Computed values

When a (010)-oriented surface of AgInSTe (Cc, #9) (4.3 Å thin film) is calculated with PBEsol, the surface energy is 0.30 J/m2.